{"formula": "CsRb2InI6", "sg": "R3", "xc": "r2SCAN", "electron effective mass [m_0]": 0.86}
{"formula": "tetragonal Cs2HgGeSe4", "sg": "#121", "xc": "SCAN+rVV10", "remark": "doubtful", "electron effective mass [m_0]": 0.50}
{"formula": "SnPb3O6", "sg": "R3", "xc": "r2SCAN", "electron effective mass [m_0]": 1.56}
{"formula": "monoclinic CsRbBi2F8", "sg": "#5", "xc": "PBEsol", "remark": "doubtful", "electron effective mass [m_0]": 1.24}
{"formula": "tetragonal PbLaS2F", "sg": "#129", "xc": "HISS+SOC", "electron effective mass [m_0]": 0.44}
{"formula": "monoclinic Li2Al2SSe3", "sg": "#5", "xc": "TASK", "electron effective mass [m_0]": 0.41}
{"formula": "CuBS2", "sg": "P21", "xc": "AK13", "electron effective mass [m_0]": 0.94}
{"formula": "rhombohedral P2Te2S", "sg": "#166", "xc": "vdW-DF2", "electron effective mass [m_0]": 0.10}
{"formula": "tetragonal Na2InGaSe4", "sg": "#121", "xc": "TM", "electron effective mass [m_0]": 0.18}
{"formula": "monoclinic SrGeSb2O8", "sg": "#12", "xc": "r2SCAN", "electron effective mass [m_0]": 0.39}
{"formula": "Cs2WO2S2", "sg": "C2/c", "xc": "mTASK", "electron effective mass [m_0]": 2.86}
{"formula": "tetragonal Sr2CaBN3", "sg": "#123", "xc": "r2SCAN", "electron effective mass [m_0]": 0.32}
{"formula": "monoclinic HgTl2PbBr4", "sg": "#12", "xc": "r2SCAN", "electron effective mass [m_0]": 0.35}
{"formula": "triclinic Ba2Ga2Al2Se5S3", "sg": "#1", "xc": "r2SCAN", "electron effective mass [m_0]": 0.36}
{"formula": "tetragonal MgCd4SeS4", "sg": "#82", "xc": "PBEsol+D3(BJ)", "electron effective mass [m_0]": 0.15}
{"formula": "cubic LiHfRhSn", "sg": "#216", "xc": "HSE06", "remark": "doubtful", "electron effective mass [m_0]": 2.08}
{"formula": "Ba2ScAsS3O3", "sg": "Fmm2", "xc": "r2SCAN", "electron effective mass [m_0]": 0.43}
{"formula": "tetragonal barium gallate", "sg": "#88", "xc": "r²SCAN+D3(BJ)-ATM", "electron effective mass [m_0]": 0.33}
{"formula": "rhombohedral Cs2Na2HgAs2", "sg": "#166", "xc": "PBEsol+SOC", "electron effective mass [m_0]": 0.28}
{"formula": "SrLi2SiTe4", "sg": "I222", "xc": "r2SCAN", "electron effective mass [m_0]": 0.34}
{"formula": "Sc5AgS8", "sg": "F-43m", "xc": "PBEsol", "electron effective mass [m_0]": 0.60}
{"formula": "monoclinic Hg3ZnS3Te", "sg": "#6", "xc": "HSE06", "electron effective mass [m_0]": 0.07}
{"formula": "orthorhombic In2Al2GaSb4As", "sg": "#44", "xc": "r2SCAN", "electron effective mass [m_0]": 0.05}
{"formula": "rhombohedral ScLiSTe", "sg": "#166", "xc": "PBEsol", "electron effective mass [m_0]": 1.93}
{"formula": "rhombohedral Mg2CdZn2S5", "sg": "#160", "xc": "PBEsol", "electron effective mass [m_0]": 0.19}
{"formula": "rhombohedral Pb3Sc4O9", "sg": "#148", "xc": "r²SCAN+rVV10", "electron effective mass [m_0]": 0.41}
{"formula": "Na2In2TeSe3", "sg": "C2", "xc": "r2SCAN", "electron effective mass [m_0]": 0.24}
{"formula": "rhombohedral SrSnS2", "sg": "#166", "xc": "r2SCAN", "electron effective mass [m_0]": 0.29}
{"formula": "trigonal YAlWO6", "sg": "#149", "xc": "mBEEF", "electron effective mass [m_0]": 1.27}
{"formula": "monoclinic Li3AlGa2O6", "sg": "#12", "xc": "HSE06", "electron effective mass [m_0]": 0.46}
{"formula": "trigonal Ca3SSe2", "sg": "#164", "xc": "LDA", "electron effective mass [m_0]": 0.40}
{"formula": "Zn2SeTe", "sg": "P3m1", "xc": "PBEsol", "electron effective mass [m_0]": 0.09}